formula	symmetry	theory	remark	highest phonon wavenumber at q = 0 (without LO–TO splitting) [cm-1]
Ca$_{2}$NBr	R3m, #160	PET-OMat-S (machine-learned potential)	without LO-TO splitting	398